DFT results

Task: estimate the HSE06 (relaxed in HSE06) result for substitutional F at the O site in amorphous InGaZnO₄ (at an O site originally bonded to Ga at 1.86 Å, Ga at 1.90 Å, Zn at 2.06 Å, In at 2.29 Å) (remark: a learned potential made the glass; not checked against measurements; one site in one model).
Answer: reaction energy of filling the O vacancy (negative if favourable) (from ½F2, charge 0 when empty and +1 when filled, Fermi level at the conduction band minimum) -4.44 eV and reaction energy of filling the O vacancy (negative if favourable) (from ½F2, charge +2 when empty and +1 when filled, Fermi level at the conduction band minimum) -4.12 eV